ordered W₀.₅Mo₀.₅Se₂, isolated sheet, at the lattice parameters of WMoS₄
functional: LAK
conduction band minimum below the vacuum level: 3.63 eV

Sn₃S₅Se (P3m1, No. 156), biaxially strained by -2.25% in the (0001) plane
functional: PBE+D3(BJ)
εzz (z normal to the (0001) plane): 1.933 %